Computed values

Within r²SCAN, Y$_{4}$Ru$_{3}$Rh (P4/mmm, #123) is found to have a mean imaginary dielectric constant ε₂ due to interband transitions at wavelengths of 800 to 2500 nm of 15.
TaGa$_{2}$ (I4$_{1}$/amd, #141) was studied in r²SCAN, where its mean imaginary dielectric constant ε₂ due to interband transitions at wavelengths of 800 to 2500 nm equals 30.
Within r²SCAN, MgAu$_{6}$In (Amm2, #38) is found to have a mean imaginary dielectric constant ε₂ due to interband transitions at wavelengths of 800 to 2500 nm of 38.
Within r²SCAN, Ti$_{6}$AlSb$_{2}$ (P$\bar{6}$2m, #189) is found to have a mean imaginary dielectric constant ε₂ due to interband transitions at wavelengths of 800 to 2500 nm of 42.